compound & theory & remark & segregation energy from the energetically most favorable site in bulk silver (negative if exothermic) [eV] \\
\hline
selenium grain-boundary diffusion along the CSL Σ5 (210)[001] symmetric tilt boundary in face-centred cubic silver & RPBE & the same calculation in r2SCAN missed its lab check & -0.35 \\